DFT-r2SCAN predicts that LaCaSe2 in R-3m, No. 166 has a density of states within about 0.2 eV of the Fermi energy of 0.426 states/eV per atom, an average v_F of 5.352 10⁵ m/s, a Drude plasma energy ħω_p averaged over directions of 3.787 eV, a basal-plane Drude plasma energy ħω_p of 4.021 eV, a c-axis Drude plasma frequency of 3.269 eV and an orientationally averaged ρλ figure of merit of 20.76 10⁻¹⁶ Ω m².

DFT-PBEsol gives Ga2AuCu3Ca4 in Cm, No. 8 (-1% biaxial strain parallel to (001)) a density of states within about 0.2 eV of the Fermi energy of 0.517 states/eV per atom, a strain energy E_s of 1.511 meV atom⁻¹ and an avg. in-plane stress (+ = tension) of -1.237 GPa.

DFT-HSE06 gives Rh2Mo in Cmcm, No. 63 a density of states within about 0.2 eV of the Fermi energy of 0.521 states/eV per atom.

BEEF-vdW gives Y4SbS3 in I4/mmm, No. 139 (remark: doubtful: the average over energy may be far from the value at the Fermi level itself, and can even change the other way) a density of states within about 0.2 eV of the Fermi energy of 0.463 states/eV per atom.

DFT-HSE06 gives Ga4AlN4Sb in R3m a density of states within about 0.2 eV of the Fermi energy of 0.089 states/eV per atom.

MS-PBEl gives rutile niobium dioxide in P42/mnm, No. 136 (cell parameters taken from MoO2) a density of states within about 0.2 eV of the Fermi energy of 0.794 states/eV per atom.

r²SCAN+SOC predicts that TiW2Nb3C3 in R3 has a density of states within about 0.2 eV of the Fermi energy of 0.412 states/eV per atom.

DFT-HSE06 gives Nb5Mo3 in Pmm2 a density of states within about 0.2 eV of the Fermi energy of 0.665 states/eV per atom.

TM gives tantalum digermanide in P6222, No. 180 (pressure: 10 GPa) (remark: doubtful: the cell isn't fully relaxed) a density of states within about 0.2 eV of the Fermi energy of 0.367 states/eV per atom.

DFT-r2SCAN predicts that Al3Ti4 in I4/mmm, No. 139 (cell parameters taken from V4Al3) has a density of states within about 0.2 eV of the Fermi energy of 1.069 states/eV per atom.

DFT-PBEsol predicts that HfWCu in P4/nmm has a density of states within about 0.2 eV of the Fermi energy of 0.458 states/eV per atom, a shear modulus (VRH average) of 84.39 GPa, an isotropic Young's modulus in the Voigt–Reuss–Hill (VRH) scheme of 220.4 GPa, an elastic stiffness c11 of 302.6 GPa, an elastic stiffness c12 of 142.7 GPa and an elastic stiffness c13 of 132.1 GPa.

DFT-PBEsol predicts that Mn2VAl3 in P4/mmm has a density of states within about 0.2 eV of the Fermi energy of 0.595 states/eV per atom, a spin polarisation in the vicinity of the Fermi level of -21.70 %, a shear modulus (VRH average) of 81.86 GPa, an isotropic Young's modulus in the Voigt–Reuss–Hill (VRH) scheme of 206.7 GPa, an elastic stiffness c11 of 308.0 GPa and an elastic stiffness c12 of 36.22 GPa.

MS-PBEl predicts that Ta5V in P4/mmm has a density of states within about 0.2 eV of the Fermi energy of 1.434 states/eV per atom.

DFT-HSE06 predicts that Ru2W3Ta in Cmm2, No. 35 has a density of states within about 0.2 eV of the Fermi energy of 0.635 states/eV per atom.

HISS gives WTiSc in Imma, No. 74 a density of states within about 0.2 eV of the Fermi energy of 1.054 states/eV per atom.

TM predicts that dizirconium silicide in I4/mcm, No. 140 (cell parameters taken from Zr2Ge) has a density of states within about 0.2 eV of the Fermi energy of 0.526 states/eV per atom.